formula, space group, case, theory, remark, result
Na-Pt compound Na2Pt, P63/mmc, (10-10)-plane biaxial strain: +1.5%, MACE-MPA-0 (machine-learned potential), without LO-TO splitting, highest phonon wavenumber at q = 0 (without LO–TO splitting) 212 cm-1
CuSe2O5, C2/c, (010)-plane biaxial strain: -0.75%, SevenNet-0+D3(BJ) (machine-learned potential), not the ground state, energy relative to the unstrained structure 0.171 meV/atom; average of the two in-plane principal stresses (tension taken as positive) -0.279 GPa
CuGe3Te4, Cmmm, -, r²SCAN, -, N(E) within ~0.2 eV of EF 0.393 states/eV per atom
yttrium scandium nitride YSc2N3, P4/mmm, (100)-plane biaxial strain: +1.5%, GGA-PBEsol, -, c-axis length 13.99 Å; density ρ 4.873 g/cc; ⟨dNN⟩ 2.263 Å; shortest Sc–neighbor distance in the first coordination shell 2.203 Å; d_max from Sc to its first coordination shell 2.414 Å; εzz (z normal to the (100) plane) -0.687 %